## amorphous SiO2 with 4.1 OH per nm², pinacolborane adsorbed, 1.45 nm² cell, gas at 10 Pa
transition-state theory on ωB97M-V//r2SCAN+rVV10 results
remark: not checked against measurements; one patch of a glass that a learned potential made; the slab has a lower form
log10(equilibrium coverage) of the molecularly adsorbed species at 250 °C, as a fraction of sites and with reactions neglected: -4.1